DFT results

Q: What does ωB97M-V/SMD//B3LYP-D4 with no outer waters give for [Ce(C₅H₇O₂)₂(H₂O)₄]+ (solvent: water) (square antiprismatic, doublet, ligand bound by 4 carbonyl O; ligand, in any protonation state: acetylacetonate)?
A: The E_HOMO is -8.412 eV, the E(LUMO) (may correspond to a diffuse state) is 0.363 eV, the solvation free energy (continuum model) is -339.8 kJ/mol and the dipole moment about the center of mass is 13.16 D.

Q: What does HSE06 ΔSCF on r²SCAN+rVV10 geometries give for an F atom (bonded to Mo; accepting an H bond from N, accepting an H bond from O; one of 4 alike) of intact adsorbed MoF6 on aminated monoclinic HfO2(001), with 3.8 bridging NH2 and 3.8 bridging OH per nm² (coverage 0.95 per nm²) (remark: not checked against measurements; the surface is metastable, as it has a lower form; at best metastable, as a reacted form is lower)?
A: The ΔBE(F 1s) vs. F bonded to Mo in MoF₆(g) is -3.61 eV.

Q: What does rev-vdW-DF2 give for the bcc W(110) / one sheet of h-BN / bcc W(110) junction (stack given bottom to top, 7:9:7 coincidence cells, strain up to 1.6%, sequential in-plane rotations 6° then 6° of the close-packed rows relative to the layer below, sheet referenced to its zigzag rows) (remark: the same calculation in r2SCAN missed its lab check; an idealized interface; a layer is distorted or partly rebuilt)?
A: The work of adhesion (between the lower W and the h-BN) is 1.28 J/m².

Task: estimate the r²SCAN molecular dynamics result for the recoil ejection of Ru from the surface of initially bare Ru(0001), then modified (added O: 1.3 per nm²) (kick along the outward normal to the Ru atom, which has 9 Ru-Ru and 1 Ru-O bonds to the surface and lies 1.09 Å below the highest atom, 0.76 nm² cell at 0 K) (remark: not checked against measurements).
Answer: est. post-escape outward K.E. of Ru (recoil energy 9.393 eV) 0.39 eV and est. post-escape outward K.E. of Ru (recoil energy 12.03 eV) 3.16 eV